Computed values

1. ordered ZnGe₀.₅Si₀.₅P₂ [I-4], germanium-on-zinc antisite, site 2a at 0 0 0: r2SCAN with HSE06 band edges (remark: further charges may be stable) (2+/+) thermodynamic transition level above the valence band edge 1.19 eV, (2+/+) thermodynamic transition level below the conduction band edge 0.70 eV, (+/0) thermodynamic transition level above the valence band edge 1.47 eV, (+/0) thermodynamic transition level below the conduction band edge 0.42 eV
2. Sr₃B₂S₆ [C2/c], silicon-on-boron substitution: DD-RSH-CAM (+/0) thermodynamic transition level above the valence band edge 2.39 eV, (+/0) thermodynamic transition level below the conduction band edge 1.84 eV, (0/-) thermodynamic transition level above the valence band edge 2.79 eV, (0/-) thermodynamic transition level below the conduction band edge 1.43 eV
3. GaN (gallium nitride), oxygen-oxygen pair (O_N–O_N): HSE (2+/0) thermodynamic transition level above the valence band edge 3.11 eV, (2+/0) thermodynamic transition level below the conduction band edge 0.09 eV
4. NdCuS₂ (neodymium copper sulfide) [P2₁/c], manganese-on-copper substitution: r2SCAN with HSE06 band edges (remark: 4f levels left out) (+/0) thermodynamic transition level above the valence band edge 1.78 eV, (+/0) thermodynamic transition level below the conduction band edge 0.29 eV
5. SrB₂S₄ [P2₁/c], nitrogen-on-sulfur substitution, site 4e at 0.47 0.2 0.06: HSE (+/0) thermodynamic transition level above the valence band edge 0.46 eV, (+/0) thermodynamic transition level below the conduction band edge 3.37 eV, (0/-) thermodynamic transition level above the valence band edge 0.69 eV, (0/-) thermodynamic transition level below the conduction band edge 3.13 eV
6. CuBSeS [Cc], selenium vacancy: DD-RSH-CAM (2+/0) thermodynamic transition level above the valence band edge 0.86 eV, (2+/0) thermodynamic transition level below the conduction band edge 1.82 eV, (0/-) thermodynamic transition level above the valence band edge 1.30 eV, (0/-) thermodynamic transition level below the conduction band edge 1.38 eV, (-/2-) thermodynamic transition level above the valence band edge 2.10 eV, (-/2-) thermodynamic transition level below the conduction band edge 0.58 eV
7. HfO₂ (hafnium oxide) [Pca2₁], vacancy-vacancy pair (V_O–V_O): PBE0 (4+/2+) thermodynamic transition level above the valence band edge 4.05 eV, (2+/+) thermodynamic transition level above the valence band edge 4.12 eV, (+/0) thermodynamic transition level above the valence band edge 4.31 eV, (0/2-) thermodynamic transition level above the valence band edge 5.58 eV, (2-/4-) thermodynamic transition level above the valence band edge 5.81 eV
8. MgO [Fm-3m], Sc on Mg's site next to Ti on Mg's site: r²SCAN (3+/2+) thermodynamic transition level above the valence band edge 2.08 eV, (2+/+) thermodynamic transition level above the valence band edge 3.49 eV, (+/0) thermodynamic transition level above the valence band edge 4.72 eV
9. wurtz-stannite Cu₂CdSnS₄, dysprosium-on-cadmium substitution: HSE (remark: 4f levels left out) (+/0) thermodynamic transition level above the valence band edge 1.12 eV, (+/0) thermodynamic transition level below the conduction band edge 0.01 eV
10. AgCu₂PS₄ [I-42m], copper self-interstitial: r2SCAN with HSE06 band edges (remark: further charges may be stable) (+/-) thermodynamic transition level above the valence band edge 1.89 eV, (+/-) thermodynamic transition level below the conduction band edge 0.64 eV
11. BeCdSi₂P₄ [I-4], hydrogen at an interstitial site: r2SCAN with HSE06 band edges (+/-) thermodynamic transition level above the valence band edge 1.39 eV, (+/-) thermodynamic transition level below the conduction band edge 0.66 eV
12. CaIn₂O₄ (calcium indium oxide) [Fd-3m], calcium self-interstitial: r2SCAN with HSE06 band edges (remark: further charges may be stable) (2+/+) thermodynamic transition level above the valence band edge 3.36 eV, (2+/+) thermodynamic transition level below the conduction band edge 0.20 eV, (+/0) thermodynamic transition level above the valence band edge 3.51 eV, (+/0) thermodynamic transition level below the conduction band edge 0.05 eV